First-principles data

At the rev-vdW-DF2//r²SCAN+rVV10 level, the ligand transfer F* + Zn(CH3)2 → CH3* + ZnF(CH3), which hands CH3 to a top In atom (originally bonded to 3 O and 3 F) on F-covered bixbyite In₂O₃(111) with 3.4 F atoms per nm² (cell area 1.78 nm²) (remark: r2SCAN+rVV10 missed its lab check on barriers; a higher saddle may lie on the way; the barrier may be largely the molecule's release from another site) shows a TS energy relative to separated reactants of 0.45 eV and an activation energy of the reverse reaction, measured from the adsorbed products of 0.88 eV. At the r²SCAN+rVV10 level, the etch step (*Si)2(*SiCl)SiCl + Br(g) → Si-Br-Si, with the radical bridging the two atoms whose bond has parted (Br• breaking the Si-Si dimer bond) on Si(100)-(2×1) passivated with one Cl per dimer atom (two per dimer) (cell area 1.18 nm²) (remark: this method missed its lab check on barriers; a barrierless path may exist; other bonds change too; semilocal DFT tends to lower or remove radicals' barriers; the path was followed in a higher electronic state; the saddle covers only part of the step; without the halogen atom's spin-orbit coupling) shows a TS energy relative to separated reactants of -0.11 eV. According to r²SCAN+rVV10, the reaction SiH2(g) + H* → SiH3* (insertion in a surface bond) at a surface N atom on H-covered InN(000-1) (H on three top atoms in four, 1.30 nm² cell) (remark: not checked against measurements; a higher saddle may lie on the way; a lower path may exist; a structure isn't fully relaxed) has a transition state energy with respect to the isolated reactants of -0.15 eV. According to rev-vdW-DF2 on r²SCAN+rVV10 geometries, the reaction Si-H + HCl → Si-Cl + H2 of one molecule with one Si-H bond in hydrogenated amorphous silicon, with 10% H (modelled as H12Si108) (at one 1.5 Å bond picked as typical, with the attacked Si bonded to H at 1.50, Si at 2.33, Si at 2.35 and Si at 2.48 Å, and the leaving H to 1 Si) (remark: barely checked against measurements; a learned potential made the glass; some cells of the glass have a lower form; probably about 0.2 eV too low, to judge by coupled cluster on molecules) has a transition-state energy relative to the gas-phase molecule and pristine glass of 0.89 eV. At the PBE0-D3(BJ) on r²SCAN+rVV10 geometries level, the reaction Ge-Se + NH3 → Ge-NH2 + H-Se of one molecule with one Ge-Se bond in amorphous GeSe (mean over 3 typical bonds) (remark: barely checked against measurements; a learned potential made the glass; probably about 0.2 eV too low, to judge by coupled cluster on molecules; many such bonds gave no path; at some sites the attacked bond doesn't fully break; a higher saddle may lie on the way; at some sites a higher saddle may lie on the way) shows a transition-state energy relative to the gas-phase molecule and pristine glass of 1.69 eV. At the r²SCAN+rVV10 level, the reaction Si-O + HCl → Si-Cl + H-O of one molecule with one Si-O bond in amorphous SiO2 of low density (at one 1.62 Å bond picked as typical, with the attacked Si bonded to 4 O, and the leaving O to 2 Si at an angle of 129° to the bond) (remark: barely checked against measurements; the glass is a bond-switching model; probably about 0.2 eV too low, to judge by coupled cluster on molecules) shows a transition-state energy relative to the gas-phase molecule and pristine glass of 1.58 eV and a transition-state energy above the molecule's lowest state beside the bond of 1.86 eV. At the r²SCAN+rVV10 level, the reaction Si-O + CH3OH → Si-OCH3 + H-O of one molecule with one Si-O bond in porous organosilicate glass (SiCOH) with a CH3:Si ratio of 2:3 (Si₂₇C₁₈O₄₅H₅₄ model) (one representative site, d(Si–O) = 1.62 Å, ∠Si–O–Si = 150°, attacked Si bound to 3 O + 1 C, leaving O to 2 Si) (remark: barely checked against measurements; the glass is a bond-switching model; probably about 0.2 eV too low, to judge by coupled cluster on molecules) shows a transition-state energy relative to the gas-phase molecule and pristine glass of 1.25 eV and a transition-state energy above the molecule's lowest state beside the bond of 1.64 eV. According to rev-vdW-DF2 on r²SCAN+rVV10 geometries, the reaction Si-H + HCl → Si-Cl + H2 of one molecule with one Si-H bond in amorphous Si₅₂N₅₆H₁₆ (a model of Si-rich SiN:H at 13 at.% H concentration) (lowest value found among bonds of this type) (remark: barely checked against measurements; the glass is a bond-switching model; probably about 0.2 eV too low, to judge by coupled cluster on molecules; the molecule may have easier ways to react) has a transition-state energy relative to the gas-phase molecule and pristine glass of 0.07 eV. According to r²SCAN on r²SCAN+rVV10 geometries, the reaction Si-O + NH3 → Si-NH2 + H-O of one molecule with one Si-O bond in amorphous ZrSiO4 (at one 1.68 Å bond picked as typical, with the attacked Si bonded to 4 O, and the leaving O to 2 Si and 1 Zr at angles of 87° and 123° to the bond) (remark: barely checked against measurements; a learned potential made the glass; other bonds change too; probably about 0.2 eV too low, to judge by coupled cluster on molecules; the search is unsure in glasses with a metal; the highest of 3 saddles; a higher saddle may lie on the way) has a transition-state energy relative to the gas-phase molecule and pristine glass of 2.56 eV. At the r²SCAN+rVV10 level, the reaction Si-N + H2S → Si-SH + H-N of one molecule with one Si-N bond in amorphous-phase Si₂N₂O (on average for 3 bonds taken as representative) (remark: barely checked against measurements; a learned potential made the glass; probably about 0.2 eV too low, to judge by coupled cluster on molecules; many such bonds gave no path; at some sites the attacked bond doesn't fully break) shows a transition-state energy relative to the gas-phase molecule and pristine glass of 3.94 eV and a transition-state energy above the molecule's lowest state beside the bond of 2.98 eV. According to RPBE//r²SCAN+rVV10, the reaction N-H* + MoO2Cl2 → N-MoO2Cl* + HCl (first ligand exchange) on θ-TaN(0001) with 1 ML NH on the bulk-continuation N sites (surface supercell of 0.89 nm²) (remark: r2SCAN+rVV10 missed its lab check on barriers; a higher saddle may lie on the way; a lower path may exist; its electronic state is in doubt) has a transition state energy with respect to the isolated reactants of 1.75 eV. At the PBE0-D3(BJ) on r²SCAN+rVV10 geometries level, the reaction B-O + CH3OH → B-OCH3 + H-O of one molecule with one B-O bond in B- and P-doped silica glass with B:P:Si = 3:2:14 (simulated as Si₂₈B₆P₄O₇₅) (single site picked for low TS energy, d(B–O) = 1.37 Å, attacked B coordination 3 O, leaving O coordination 1 B + 1 Si, ∠B–O–Si = 125°) (remark: barely checked against measurements; the glass is a bond-switching model; probably about 0.2 eV too low, to judge by coupled cluster on molecules) shows a transition-state energy relative to the gas-phase molecule and pristine glass of 0.56 eV and a transition-state energy above the molecule's lowest state beside the bond of 1.15 eV.